Formula	System	Method	Remark	Distance from the attacked Si to the molecule's O [Å]
organosilicate glass (SiCOH) with one methyl group to three Si (modelled as Si30C10O55H30)	reaction Si-CH3 + CH3OH → Si-OCH3 + CH4 of one molecule with one Si-CH3 bond, at one 1.83 Å bond picked as typical, with the attacked Si bonded to O at 1.61, O at 1.63, O at 1.65 and C at 1.83 Å, and the leaving C to 3 H and 1 Si at angles of 110°, 111° and 112° to the bond, in the product	r2SCAN+rVV10	the glass is a bond-switching model	1.61